formula  space group  case  functional  remark  result
excess Rh atom in non-crystalline ZrSiO4  -  net charge +1, Fermi energy at midgap, cell average over ground-state sites  HSE06 on r²SCAN geometries  not checked against measurements; a learned potential made the glass  solution energy (against a free Rh atom) -3.12 eV
titanium monosilicide (TiSi)  Pnma, No. 62  Ge dopant on a Si site  optB86b-vdW on r²SCAN geometries  not checked against measurements  solution energy (against bulk Ge and bulk Si) 0.36 eV
Ni2Al3  P-3m1, No. 164  Li dopant on a Ni site  optB86b-vdW on r²SCAN geometries  not checked against measurements  solution energy (against bulk Li and bulk Ni) 1.56 eV
dipalladium silicide (Pd2Si)  P-62m, No. 189  Hf dopant on a Pd site, lowest of the nonequivalent sites, elemental-reference or zero-vacancy-energy bounds for the rich limits, equilibrium with other compounds disregarded  DFT-r2SCAN  not checked against measurements; the whole cell distorts, so it may depend on the cell's size  solution energy (Pd-rich, Hf from bulk Hf) -0.16 eV; solution energy (Si-rich, Hf from bulk Hf) -1.19 eV
excess Ti atom in non-crystalline AlN  -  net charge +3, Fermi energy at midgap, cell average over ground-state sites  HSE06 on r²SCAN geometries  not checked against measurements; a learned potential made the glass; charge or spin leaves the guest in some cells  solution energy (against a free Ti atom) -3.93 eV
tungsten mononitride (WN)  Pm-3m, No. 221  bound O–vacancy pair, with the vacancy on the W site,, O with 3 W in its coordination shell, host N pushed out of the lattice sites, energy to create the vacancy included, O supplied by O2 gas, W removed to a pure W reservoir  RPBE on rescaled r²SCAN geometries  not checked against measurements  solution energy (without zero-point energy) -0.02 eV; solution energy (with zero-point energy from r2SCAN) 0.02 eV
tantalum disilicide (TaSi2)  P6222, No. 180  Nb dopant on a Ta site, chemical potentials bounded by the elemental phases or spontaneous vacancy formation, competing compounds not considered  optB86b-vdW on r²SCAN geometries  not checked against measurements  solution energy (Ta-rich, Nb from bulk Nb) -0.25 eV; solution energy (Si-rich, Nb from bulk Nb) -1.61 eV
niobium trialuminide (NbAl3)  I4/mmm, No. 139  bound He–vacancy pair, with the vacancy on the Al site,, He at V_Al, lowest-energy of the inequivalent Al sites, CN = 4 Nb + 8 Al, E_f of V_Al included, μ_He from He gas, μ_Al from pure Al  PBEsol on rescaled r²SCAN geometries  not checked against measurements  solution energy (without zero-point energy) 3.73 eV; solution energy (with zero-point energy from r2SCAN) 3.79 eV